Crystal; Symmetry; Method; Density [g/cm³]; Energy above competing phases [meV/atom]; Cohesive energy [eV/atom]; States at Fermi level [per eV per atom]
Gd5Si2Sb2; Cmce; GGA-PBE; 7.51; -14; 4.60; 0.77